First-principles data

Task: estimate the optB88-vdW//rev-vdW-DF2 result for the reaction HCOOH* → HCO* + OH* on Ir(111) precovered with 1.9 (MeCp) per nm² (surface cell area 1.61 nm²) (remark: not checked against measurements).
Answer: reaction energy (each species adsorbed separately) -0.02 eV

Task: estimate the RPBE//rev-vdW-DF2 result for the reaction Mo((CH3)3CN)2(N(CH3)2)2* → Mo((CH3)3CN)2(CH3NCH2)(N(CH3)2)* + H* on Si-terminated Mo5Si3(110) (remark: this method puts whole depositions too far uphill).
Answer: reaction energy (each species adsorbed separately) 1.29 eV

Task: estimate the rev-vdW-DF2 result for the reaction Hf(N(CH3)2)2(NH2)(Cp)* → Hf(N(CH3)2)2(Cp)* + NH2* on Hf/N-terminated HfN(100) (remark: this method puts whole depositions too far uphill).
Answer: reaction energy (each species adsorbed separately) 0.23 eV

Q: What does r2SCAN+rVV10 give for the reaction N-H* + MgCp2 → N-Mg(C5H5)* + CpH (first ligand exchange) on α-cristobalite SiO2(101) with 4.9 NH2 per nm² (1.63 nm² cell) (remark: not checked against measurements; the surface is metastable, as it has a lower form)?
A: The reaction energy (from the separated reactants to the separated products) is -0.17 eV, the reaction energy (from the separated reactants to the adsorbed products, before desorption) is -0.42 eV and the desorption energy of the gaseous product is 0.24 eV.